Calculated properties

formula	case	method	remark	ferroelectric switching barrier [meV per formula unit]	relative energy of the reversed state (initial state = 0, dopants not redistributed) [meV per formula unit]	spontaneous polarisation along c, taken as half the switched charge [μC/cm²]
Mg-substituted polar orthorhombic Hf0.5Zr0.5O2 with Mg on 3.12% of cation sites and 1.56% of the O sites vacant to compensate it	(111) film at 0% biaxial strain, one quasi-random Zr16Hf15MgO63 cell, uniform polarization reversal through the tetragonal structure	PBEsol	not checked against measurements	46.4	9.5	50.1